| formula | space group | case | method | remark | result |
|---|---|---|---|---|---|
| ordered Hf₀.₅Zr₀.₅O₂ | #7 | Sr incorporated on the Hf sublattice, polar orthorhombic phase, Hf and Zr in alternate (001) planes, charge -1, spin 1/2, about C1 symmetry, nucleus: O with 1 Hf at 2.08 Å, 1 O at 2.08 Å, 1 Zr at 2.10 Å and 1 Sr at 2.34 Å, with the most spin | HSE06 hybrid DFT | this charge is never the stable one | principal ¹⁷O hyperfine value (smallest in size) 41.4 MHz; principal ¹⁷O hyperfine value (middle in size) 42.5 MHz; principal ¹⁷O hyperfine value (largest in size) -248 MHz; core-polarization part of the isotropic ¹⁷O hyperfine coupling 83.0 MHz |
| cubic gallium(III) phosphide | - | vacancy–N complex (Va_Ga–N_P), charge -1, spin 1, about C3v symmetry, nucleus: Ga with 4 P at 2.36 to 2.37 Å, 4.64 Å from the atom with the most spin, mean of 3 alike | DD-PBE0 on HSE06 geometries | - | net spin on the atom (in its Voronoi cell) -0.001 electrons |
| bare (001) surface of the monoclinic polymorph of HfO₂ | - | ordered monolayer of the phosphonic acid C6H6F9O3P (R-PO(OH)2 → RPO3H* + H*, R = 1H,1H,2H,2H-perfluorohexyl, H* on a surface anion), 3.79 molecules per square nanometre, with 1 in the computational cell | r²SCAN+rVV10 on rev-vdW-DF2 geometries | not checked against measurements; the surface may rebuild to a lower form | reaction energy per molecule (from the uncoated surface and the gas, negative if favourable) -4.38 eV |
| hydroxyl-covered (0001) face of alpha-Al₂O₃ with 15.3 bridged OH groups/nm² | - | band of the C-H stretch of CH bonded to two C and Ru (4 modes per cell) at the reacting site after the step O-H* + Ru(EtCp)2 → O-Ru(EtCp)* + EtCpH, 1.4 nm² surface cell | DFT (PBEsol) | the product may have lower forms | mean length of the stretching bonds 1.093 Å |
| gas-phase dissociative ionization e⁻ + Mg(EtCp)(NH2) → Mg(NH2)⁺ + EtCp + 2 e⁻ | - | - | ωB97M-V//ωB97X-D3(BJ) | not checked against measurements | thermochemical threshold energy at 0 K 10.54 eV |
| adsorbate-free β-Si₃N₄(0001) | - | C atom (in C2F2; bonded to F and C, and to N of the surface) of reacted hexafluorobutadiene (split into C2F3 (on N and Si), C2F2 (on N and Si) and F (on Si)), adsorbate coverage of 0.67 per nm² | r²SCAN ΔSCF on r²SCAN+rVV10 geometries | not checked against measurements; the surface is metastable, as it has a lower form; other products may be lower | core-level C 1s binding-energy shift (relative to C bonded to 2 F and C in gaseous C4F6) -2.89 eV; initial-state part of the C 1s shift (relative to C bonded to 2 F and C in gaseous C4F6) -1.33 eV; final-state (screening) part of the C 1s shift (relative to C bonded to 2 F and C in gaseous C4F6) -1.56 eV |
| slab of Pca2_1 Hf₀.₅Zr₀.₅O₂(111) in contact on both sides with the (111) surface of short-circuited iridium electrodes | - | 6 cation planes thick, ordered alloy, fcc Ir strained to fit the film, abrupt single-domain model, polarization counted from cubic fluorite, with 1/2 F added for each outermost cation at its top interface, at the bottom electrode | PBEsol on r²SCAN+rVV10 geometries | the same calculation in r2SCAN+rVV10 missed its lab check; includes any change in the interface's bonding | change in the electron barrier on polarization switching (pointing away from the electrode minus toward it) -0.12 eV |
| gas-phase dissociative electron attachment e⁻ + VO(OEt)3 → VO(OEt)2 + OEt⁻ | - | - | ωB97M-V//ωB97X-D3(BJ) | not checked against measurements | thermochemical threshold energy at 0 K 1.84 eV |
| bilayer of ZrSSe (Se-Zr-S from the bottom) on ZrSSe (S-Zr-Se from the bottom) with its upper layer shifted 1/6 of the cell's long diagonal from AbC CaB stacking | - | in-plane positions lettered from the bottom up, anions as capitals, AbC AbC corresponds to 1/3 | r²SCAN+rVV10 | not checked against measurements | energy relative to AbC AbC stacking 54.19 meV per unit cell; interlayer spacing between the facing atomic planes 3.454 Å |
| atomic H overlayer on Mo(100) | - | 15.1 × 10¹⁴ H atoms/cm² | rev-vdW-DF2 | this method missed its lab check on pure metals | mean adsorption energy per H atom (H taken from gaseous ½ H2, negative if exothermic) -0.62 eV |
| P on Si's site with added H near the interface of nitrided SiO2 on the polar faces of 4H-SiC | - | d = 3.3 Å into 4H-SiC, interface 1, 4H-SiC (0001) (Si face)/nitrided SiO₂ | r2SCAN meta-GGA | one site in one model; the passivant doesn't stay bonded at the defect; not checked against measurements | binding energy (positive if bound) relative to a free H atom (charge 0 before and after) 2.33 eV; binding energy (positive if bound) relative to a free H atom (Fermi level at mid-gap of 4H-SiC) 1.03 eV; binding energy (positive if bound) relative to a free H atom (Fermi level at the CBM of 4H-SiC) 2.27 eV |
| dimolybdenum carbide | #60 | O bound to the C vacancy, nearest neighbors of O: 6 Mo | r2SCAN meta-GGA | - | Bader charge of O -1.30 e; Bader volume of O 8.3 Å³ |
| bare Cu(111) surface | - | band of the bend of CH bonded to two C and Cu (mixed with the C-C stretch of CH bonded to two C and Cu; C-C stretch of CH bonded to two C; the highest in wavenumber of 8 such; 2 modes per cell) at the reacting site after the step RuCp2 → Ru(C5H5)* + C5H5*, 0.9 nm² surface cell | r²SCAN+rVV10 | not checked against measurements; the product may have lower forms | infrared intensity (per cell, field normal to the surface) 0.0 km/mol |
| gaseous V(tBu)Cl3 | - | name: (tert-butyl)trichlorovanadium | binary-encounter-Bethe (BEB) theory on G0W0 levels//ωB97X-D3(BJ) | not checked against measurements | electron-impact ionization rate coefficient (Maxwellian electrons, kT = 2 eV) 5.1e-16 m³/s; electron-impact ionization rate coefficient (Maxwellian electrons, kT = 3 eV) 4.6e-15 m³/s; electron-impact ionization rate coefficient (Maxwellian electrons, kT = 5 eV) 3.3e-14 m³/s; electron-impact ionization rate coefficient (Maxwellian electrons, kT = 10 eV) 1.7e-13 m³/s |
| reactant-side complex (gas-phase oxidative addition, W(CO)₅ + HF → WHF(CO)₅) | - | in the singlet electronic state | PBE0-D3(BJ)//ωB97X-D3(BJ) | not checked against measurements | enthalpy at 298 K relative to the separated reactants -41.8 kJ/mol |
| H₃PO₄-mediated Hf–N bond cleavage in water of Hf(NH₂)₃–NHHf(NH₂)₃, a cluster representing a nitrogen-rich hafnium nitride | - | 3 extra explicit H2O, [etchant] = 1 M, incoming ligand coordinates to the metal first | ωB97M-V/SMD//B3LYP-D4 | this method missed its lab check; the metal has fewer neighbors than in many solids, so may react far more easily than its film; the metal may hold too few waters; ωB97M-V's barriers on metals are below measured ones; forms with a further bridge, which can be much lower, were left out | gas-phase electronic part of the Gibbs energy barrier at 25 °C 63.0 kJ/mol; continuum solvation part of the Gibbs energy barrier at 25 °C 17.7 kJ/mol; zero-point part of the Gibbs energy barrier at 25 °C -8.7 kJ/mol; thermal enthalpy part of the Gibbs energy barrier at 25 °C -3.0 kJ/mol; entropic (-TΔS) part of the Gibbs energy barrier at 25 °C 7.6 kJ/mol |
| bare Ir(111) surface | - | band of the skeletal bend at C bonded to Co, Ir and O (mixed with the skeletal bend at Co bonded to six C and three Ir; skeletal bend at Ir bonded to C, Co and 9 Ir; the 2nd highest in wavenumber of 3 such; one mode per cell) at the reacting site after the step CoCp(CO)2 → Co(C5H5)(CO)* + CO*, 1.0 nm² surface cell | r²SCAN+rVV10 | the product may have lower forms | share of the named motion in the band 50 % |
| cuprite (copper(I) oxide) | - | Zn incorporated on the Cu sublattice, net magnetization 0 μB (q = +1), 1 μB (q = 0) | DD-r²SCAN | such barriers missed their lab check, and real ones can be far lower | Marcus capture barrier (hole capture at charge 0) 0.82 eV |
| an O vacancy near the interface of SiO2 on GaN(1-100) | - | 2.3 Å into the amorphous SiO2 from interface 1, at a site bonded to 2 Si | r2SCAN meta-GGA | one site in one model; the same calculation in HSE06 missed its lab check | transition level above valence band of GaN (+2/0) 0.84 eV |
| amorphous In-Ga-Zn oxide (In:Ga:Zn = 2:1:3) | - | O atom (bonded to 4 Zn at 1.86 to 2.14 Å), defect-free, quenched sample 3 | HSE06 on r²SCAN geometries | such values missed their lab check; a learned potential made the glass | quadrupole coupling C_Q of ¹⁷O 2.46 MHz |
| zincblende silicon carbide | - | Mn incorporated on the Si sublattice, 3C polytype, charge -2, spin 5/2, about Td symmetry, nucleus: Si with 4 C at 1.82 to 1.90 Å, 3.08 Å from the atom with the most spin, mean of 12 alike | DD-PBE0 on HSE06 geometries | the isotropic part lacks core polarization | isotropic ²⁹Si hyperfine coupling a -5.26 MHz; axial ²⁹Si hyperfine coupling b (A∥ = a + 2b) -0.38 MHz |
| monoclinic ZrO2 | P21/c | Ge on Zr's site next to Hf on Zr's site, charge +1, spin 1/2, about C1 symmetry, nucleus: Zr with 7 O at 2.03 to 2.22 Å, 2.22 Å from the atom with the most spin | DD-PBE0 on HSE06 geometries | - | quadrupole coupling eQVzz/h of ⁹¹Zr -35.9 MHz; net spin on the atom (in its Voronoi cell) -0.011 electrons |
| diamond-cubic germanium | - | Si–N complex (Si_Ge–N_Ge), at the measured lattice, charge -1, Cs symmetry, local vibrational mode: the 2nd highest of 5 | HSE06 hybrid DFT | - | harmonic wavenumber (64-site cell, one k-point) 520 cm-1 |
| Q³ α-cristobalite SiO₂(101) surface (4.9 SiOH nm⁻²) | - | band of the O-H stretch of OH bonded to Ga and Si (one mode per cell) at the reacting site after the step Ga-O-H* + HfCl4 → Ga-O-HfCl3* + HCl (earlier: GaMe3 binds at O-H and loses Me as CH4, then H2O replaces the grafted group's Me with OH, releasing CH4 (twice)), 1.6 nm² surface cell | rev-vdW-DF2 | not checked against measurements; the product may have lower forms | infrared intensity (per cell, field normal to the surface) 20 km/mol |